First-principles data

| formula | symmetry | functional | remark | result |
|---|---|---|---|---|
| Mn1 N3 Np2 | Immm, no. 71 | r2SCAN | - | resistivity times mean free path along worst axis 60.0 ×10⁻¹⁶ Ω m²; spin polarisation of current 5 % |
| Mn1 Se4 V1 | P2/m, no. 10 | r2SCAN+rVV10 | - | quadrupole coupling size (V) 5.00 MHz; highest NQR line (V) 1.02 MHz |
| Al1 In1 S5 Sr2 | Cmc2$_{1}$, no. 36 | r2SCAN | - | nearest neighbours (Al–S) 2.21 Å; nearest neighbours (In–S) 2.50 Å; nearest neighbours (Sr–S) 2.97 Å |
| Sb1 Si2 Ti5 | I4/mcm, no. 140 | r2SCAN | - | colour CIELAB (L*) 75; colour CIELAB (a*) -1; colour CIELAB (b*) 6; colour CIELAB (C*) 6 |
| Ba1 Pd4 Si12 | Im$\bar{3}$, no. 204 | r2SCAN | - | absorption of a small sphere in water (400 to 700 nm) 13 μm²/μm³; absorption of a small sphere in water (700 to 1350 nm) 5.3 μm²/μm³ |
| Ni2PtCu5 | I4/mmm | r2SCAN | - | resistivity times mean free path along worst axis 15.0 ×10⁻¹⁶ Ω m²; spin polarisation of current 27 % |
| Fe1 Te2 Y6 | P$\bar{6}$2m, no. 189 | r2SCAN+rVV10 | metallic, and in good metals electrons carry most of the heat | bulk over shear modulus 1.91; longitudinal sound speed 4.15 km/s; transverse sound speed 2.31 km/s; mean sound speed 2.57 km/s; Debye temperature 255 K; minimum lattice thermal conductivity 0.54 W/(m K) |
| Ag1 Cu1 O8 Pu2 | P$\bar{1}$, no. 2 | r2SCAN+U | - | largest spin moment within a sphere 1.99 μB |
| BaSn2S4 | Pnma | r2SCAN+rVV10 | - | formation energy -1.03 eV/atom |
| Hf7B6CN2 | Cmmm | r2SCAN | - | field gradient Vzz (C) -1.04 ×10²¹ V/m²; field gradient's asymmetry (C) 0.52; field gradient Vzz (N) -2.18 ×10²¹ V/m²; field gradient's asymmetry (N) 0.25; quadrupole coupling size (N) 1.08 MHz; highest NQR line (N) 0.877 MHz |
| Co2 Ti1 Zn1 | P4/mmm, no. 123 | r2SCAN | - | interband ε2 (0.5 eV) 12; interband ε2 (0.75 eV) 6.3; interband ε2 (1 eV) 7.9; interband ε2 (1.25 eV) 22; interband ε2 (1.5 eV) 30; interband ε2 (2 eV) 30 |
| strontium pyrotantalate (Sr$_{2}$Ta$_{2}$O$_{7}$) | Fd$\bar{3}$m, no. 227 | r2SCAN | - | electrons per atom (filled shells, Ta 5d) 2.3; band centre from the valence band top (filled shells, Ta 5d) -5.50 eV; electrons per atom (filled shells, O 2p) 5.0; band centre from the valence band top (filled shells, O 2p) -3.76 eV |
| silver tetrachloropalladate(II) (Ag$_{2}$PdCl$_{4}$) | Cmce, no. 64 | r2SCAN shifted to the HSE06 gap | - | refractive index at 589 nm (along a) 2.24; refractive index at 589 nm (along b) 2.28; refractive index at 589 nm (along c) 2.30 |
| Ga4 Ir3 La2 Pd1 | P$\bar{4}$m2, no. 115 | r2SCAN | - | plasma frequency 3.80 eV; rms Fermi velocity 4.32 ×10⁵ m/s; resistivity times mean free path 15.5 ×10⁻¹⁶ Ω m²; lowest plasma frequency 2.67 eV; highest plasma frequency 4.25 eV; resistivity times mean free path along best axis 12.4 ×10⁻¹⁶ Ω m² |
| Ca4 In1 Ir1 | C2/c, no. 15 | r2SCAN | - | nearest neighbours (Ca–Ir) 2.88 Å; nearest neighbours (Ca–In) 3.29 Å |
| B6 Dy2 Ni3 | Cmmm, no. 65 | r2SCAN | - | elastic constant (C44) 154 GPa; elastic constant (C55) 171 GPa; elastic constant (C66) 147 GPa |
| Pt1 Zn1 Zr2 | Amm2, no. 38 | r2SCAN | - | elastic constant (C44) 21.1 GPa; elastic constant (C55) 79.3 GPa; elastic constant (C66) 89.6 GPa |
| Ba2Sn | Fm-3m | r2SCAN | - | r2SCAN gap without the coupling 0.33 eV |
| Tl4UTe5 | I4/m | r2SCAN+rVV10 | - | mean Bader basin volume (Tl) 29.7 Å³; mean Bader basin volume (U) 23.5 Å³; mean Bader basin volume (Te) 40.4 Å³ |
| BaPdIn5 | P4/mmm | r2SCAN | - | interband ε2 (0.5 eV) 51; interband ε2 (0.75 eV) 49; interband ε2 (1 eV) 53; interband ε2 (1.25 eV) 47; interband ε2 (1.5 eV) 36; interband ε2 (2 eV) 17 |
| Ba4 In1 Sr1 | P4/mmm, no. 123 | r2SCAN | - | states at the Fermi level per eV per atom of its element (Ba 5d) 0.37; states at the Fermi level per eV per atom of its element (Sr 4d) 0.24; states at the Fermi level per eV per atom of its element (In 5s) 0.028; states at the Fermi level per eV per atom of its element (In 5p) 0.53 |
| Ba2Pd6InP | R-3m | r2SCAN | - | interband ε2 (0.5 eV) 37; interband ε2 (0.75 eV) 40; interband ε2 (1 eV) 33; interband ε2 (1.25 eV) 24; interband ε2 (1.5 eV) 18; interband ε2 (2 eV) 15 |
| Mo3 Se6 Te2 W1 | P$\bar{6}$m2, no. 187 | r2SCAN+rVV10 | - | electrons per atom (filled shells, W 5d) 5.3; band centre from the valence band top (filled shells, W 5d) -2.41 eV; electrons per atom (filled shells, Mo 4d) 5.2; band centre from the valence band top (filled shells, Mo 4d) -3.28 eV; electrons per atom (filled shells, Te 5s) 1.8; band centre from the valence band top (filled shells, Te 5s) -11.36 eV |
| Al1 Cr1 Ru2 | P4/mmm, no. 123 | r2SCAN | - | states at the Fermi level per eV per atom of its element (Ru 4d) 0.38; states at the Fermi level per eV per atom of its element (Cr 3d) 0.85; states at the Fermi level per eV per atom of its element (Al 3p) 0.053 |